tetragonal MnNd2O4 [I4/mmm, No. 139] / SevenNet-0 (machine-learned potential) / elastic stiffness c44 26.25 GPa / Poisson's ratio (Hill) 0.326 / polycrystalline P-wave velocity 5.268 km s⁻¹ / transverse acoustic velocity vT in polycrystalline form 2.675 km s⁻¹ / θD from the mean sound velocity 366.4 K
Pu2C3-type C3Y2 / r²SCAN / average volume per atom 14.0 Å^3/atom
tetragonal Ba2CaF2Se2 [P-4m2, No. 115] / HSE12 / computed energy band gap 4.06 eV
trigonal CdHg2MgSe4 [P3m1, No. 156], P3m1 order with 10% unlike pairs / HSE06 / total energy with respect to the P3m1 configuration with 20% unlike-atom pairs -0.631 meV atom⁻¹
Hf5Ga3 [P63/mcm], +0.8% biaxial strain in the (0001) plane / SevenNet-0 (machine-learned potential) / strain energy per atom 1.129 meV atom⁻¹ / mean in-plane normal stress in the tension-positive convention 1.055 GPa
rhombohedral Al6HfZn2Zr3 [R3m, No. 160] / PET-OMat-S (machine-learned potential) (remark: without LO-TO splitting) / highest phonon wavenumber at q = 0 (without LO–TO splitting) 459 1/cm
orthorhombic Cu2Te4TiZn [Aem2, No. 39] / MACE-MPA-0 (machine-learned potential) (remark: without LO-TO splitting) / highest phonon wavenumber at q = 0 (without LO–TO splitting) 245 1/cm
monoclinic Co6Fe2Pd [C2/m, No. 12] / SevenNet-0 (machine-learned potential) / average volume per atom 11.5 Å^3/atom
trigonal HgSe3TeZn3 [P3m1, No. 156] / WC (remark: doubtful: it includes the strain energy of another functional's geometry) / formation enthalpy -0.46 eV per atom
tetragonal Ge5P8Zr [I-4, No. 82] / PBEsol / average volume per atom 19.1 Å^3/atom
FrKNaSb [P-3m1] / PBEsol / elastic stiffness c33 11.07 GPa / elastic stiffness c44 8.20 GPa / Poisson's ratio (Hill) 0.233 / polycrystalline P-wave velocity 2.301 km s⁻¹ / transverse acoustic velocity vT in polycrystalline form 1.357 km s⁻¹ / θD from the mean sound velocity 129.1 K
monoclinic Al3As3GaP [Cm, No. 8] / PBEsol / computed energy band gap 1.31 eV